Simulation summary

formula	symmetry	case	method	remark	spin polarisation near the Fermi level [%]
Ru$_2$NiSn$_3$	#65	at the lattice parameters of Fe$_2$NiSn$_3$	DFT (r2SCAN)	doubtful	-26.00